Computed values

Task: estimate the r²SCAN result for diffusion of O along the fcc Ir Σ5 (210)[001] symmetric tilt GB (remark: this method missed its lab check).
Answer: activation enthalpy of diffusion in the [001] direction, including any defect formation enthalpy 1.18 eV, activation enthalpy of diffusion in the [1-20] direction, including any defect formation enthalpy 1.18 eV, activation energy in the easiest direction minus the bulk value -1.69 eV and Ea,gb(min) − Ea,bulk + ΔE_seg -3.05 eV